DFT results

surface reaction CH3CH2OH* → CH3CH2O* + H* over Rh(111) in the presence of 1.9 adsorbed acac groups per nm², 1.57 nm² cell, acac: acetylacetonate by optB88-vdW//rev-vdW-DF2 (remark: the same calculation in rev-vdW-DF2 missed its lab check on clean surfaces' barriers; the barrier may be too high, as the path starts above the reactants' lowest state) => E_a from the adsorbed reactant 1.03 eV, reverse E_a relative to isolated adsorbed products 0.85 eV
reaction Ir(MeCp)(cod)* → Ir(MeCp)* + cod* on Ir(111) precovered with 5.6 CO per nm², 1.61 nm² cell, cod: 1,5-cyclooctadiene by r2SCAN+rVV10//rev-vdW-DF2 (remark: the same calculation in rev-vdW-DF2 missed its lab check on clean surfaces' barriers; a lower path, on which other bonds change too, may exist; DFT didn't follow the whole path) => E_a from the adsorbed reactant 1.99 eV, E_a,app (from the gas-phase reactant) 0.56 eV
bond-breaking step HCOOH* → CHOH* + O* on oxygen-precovered ruthenium (0001), 9.8 O nm⁻², 1.02 nm² cell by optB88-vdW//rev-vdW-DF2 (remark: the same calculation in rev-vdW-DF2 missed its lab check on clean surfaces' barriers; the barrier may be too high, as the path starts above the reactants' lowest state) => E_a from the adsorbed reactant 1.41 eV, reverse E_a relative to isolated adsorbed products 0.76 eV, E_a,app (from the gas-phase reactant) 0.44 eV, difference in gas-referenced transition-state energy between the covered and clean surfaces (covered − clean) 0.68 eV
elementary step MoOF4* → MoOF3* + F* on Zn-covered Mo(110) with 14.3 preadsorbed Zn atoms per nm², 1.12 nm² cell by optB88-vdW//rev-vdW-DF2 (remark: the same calculation in rev-vdW-DF2 missed its lab check on clean surfaces' barriers; DFT didn't follow the whole path) => E_a from the adsorbed reactant 0.67 eV, E_a,app (from the gas-phase reactant) -0.73 eV